With harmonic transition-state theory on r2SCAN+rVV10//rev-vdW-DF2, we obtain for the bond-breaking step that turns adsorbed AlHI into adsorbed AlI plus hydrogen adatom on Al/Co-terminated CoAl(110) (remark: the same calculation in rev-vdW-DF2 missed its lab check on barriers; the slab's lower magnetic state isn't used) a log10 k_b (s⁻¹ per site, unit coverages) at 300 °C of 11.9.
Calculations on the surface step cyclo[CH₂CH₂CH₂CH₂CH₂CH₂]* → cyclo[CH₂CH₂CH₂CH₂CH₂CH]* + H* on the Ru/Si-terminated CsCl-type RuSi(110) surface with harmonic transition-state theory on RPBE//rev-vdW-DF2 yield a log10 k_b (s⁻¹ per site, unit coverages) at 300 °C of 9.5 and a log10 of the reaction probability per incident gas molecule at 300 °C of -17.2.
Calculations on the reaction TiCpCl* → TiCl* + (Cp)* on Si-terminated C49-TiSi2(021) (axes a < c < b) with harmonic transition-state theory on r2SCAN+rVV10//rev-vdW-DF2 (remark: the same calculation in rev-vdW-DF2 missed its lab check on barriers; the barrier may be far too high, as the path may not begin at the reactant's lowest pose; DFT didn't follow the whole path) yield a log10 k_b (s⁻¹ per site, unit coverages) at 300 °C of 9.9.
With harmonic transition-state theory on rev-vdW-DF2, we obtain for the reaction SiOH* → OH* + Si* on Si-terminated tetragonal MoSi2(112) (remark: this method missed its lab check on barriers) a log10 k_b (s⁻¹ per site, unit coverages) at 300 °C of 2.2.
With harmonic transition-state theory on r2SCAN+rVV10//rev-vdW-DF2, we obtain for the elementary step RuOF₄* + Al* → RuOF₃* + AlF* on Ru(0001) (remark: the same calculation in rev-vdW-DF2 missed its lab check on barriers; further bonds break past the saddle) a log10 k_b (s⁻¹ per site, unit coverages) at 300 °C of -6.2.
Calculations on the elementary step IrCl₃* + B* → IrCl₂* + BCl* on Ir(111) with harmonic transition-state theory on r2SCAN+rVV10//rev-vdW-DF2 (remark: the same calculation in rev-vdW-DF2 missed its lab check on barriers; a bond is so stretched that an adsorbate may be little more than its pieces) yield a log10 k_b (s⁻¹ per site, unit coverages) at 300 °C of -1.8.
Calculations on the reaction Ru(chd)(CO)3* → Ru(chd)(CO)2* + CO* on Al-terminated RuAl(100) (chd: 1,3-cyclohexadiene) with harmonic transition-state theory on rev-vdW-DF2 (remark: this method missed its lab check on barriers; DFT didn't follow the whole path) yield a log10 k_b (s⁻¹ per site, unit coverages) at 300 °C of -4.0 and a log10 of the reaction probability per incident gas molecule at 300 °C of -0.1.
With harmonic transition-state theory on rev-vdW-DF2, we obtain for SiH₃SiH₂ dissociation into SiH₃ and SiH₂ on the Si-terminated (011) surface of MnP-type RhSi (lattice axes b < a < c) (remark: this method missed its lab check on barriers; the saddle has no imaginary mode on a rigid slab; the saddle is mainly another motion than the bond's breaking) a log10 k_b (s⁻¹ per site, unit coverages) at 300 °C of 3.8.